Calculated properties

Crystal & Case & Theory & Result \\
\hline
gaseous SiBr(NMe2) & name: bromo(dimethylamido)silicon & ωB97M-V//ωB97X-D3(BJ) & Si 3s weight in the hole orbital created by vertical ionization 32 %; Si 3p weight in the hole orbital created by vertical ionization 30 %; Br 4p weight in the hole orbital created by vertical ionization 27 %; r.m.s. radius of the orbital that loses an electron on vertical ionisation 1.9 Å \\
gaseous SiCl2(NH3) & name: amminedichlorosilicon & ωB97M-V//ωB97X-D3(BJ) & Si 3s weight in the hole orbital created by vertical ionization 34 %; Si 3p weight in the hole orbital created by vertical ionization 29 %; Cl 3p weight in the hole orbital created by vertical ionization 29 %; r.m.s. radius of the orbital that loses an electron on vertical ionisation 1.9 Å \\
gaseous SiFCl & name: chlorofluorosilylene & ωB97M-V//ωB97X-D3(BJ) & Si 3s weight in the hole orbital created by vertical ionization 42 %; Cl 3p weight in the hole orbital created by vertical ionization 26 %; Si 3p weight in the hole orbital created by vertical ionization 21 %; F 2p weight in the hole orbital created by vertical ionization 8 %; r.m.s. radius of the orbital that loses an electron on vertical ionisation 1.7 Å \\